Calculated properties

According to PBEsol, orthorhombic RuMo3Si8 [#65] (under uniaxial strain of -1% in the [010] direction) has a longest center-to-vertex distance in the Si coordination polyhedron of 2.578 Å and a strain averaged over the two transverse directions of 0.291 %. According to PBEsol, monoclinic SiGe [#8] (ε_biax = -1% in the (010) plane) has a longest center-to-vertex distance in the Si coordination polyhedron of 2.405 Å and a strain perpendicular to the (010) plane of 0.525 %. At the PBEsol level, monoclinic GeSi2N4 [#11] (ε_biax = -0.5% in the (010) plane) shows a longest center-to-vertex distance in the Si coordination polyhedron of 1.751 Å. According to PBE, orthorhombic HfMoCo2Si2 [#26] (ε_biax = +0.75% in the (001) plane) has a longest center-to-vertex distance in the Si coordination polyhedron of 2.724 Å and a strain perpendicular to the (001) plane of -0.607 %.